Simulation summary

Q: What does PET-MAD, harmonic (on a structure that the potential relaxed and DFT didn't) give for Li2AuN3 (R-3m)?
A: The lowest optical phonon at Γ (negative if imaginary) by a learned potential is 19 cm⁻¹, the highest phonon at Γ without the LO shift by a learned potential is 1986 cm⁻¹, the lowest phonon among the waves that double the cell (negative if imaginary) by a learned potential is 11 cm⁻¹, the most imaginary phonon (negative, or 0 if there is none) by a learned potential is 0 cm⁻¹, the top of the phonon spectrum by a learned potential is 1986 cm⁻¹ and the mean phonon frequency by a learned potential is 401 cm⁻¹.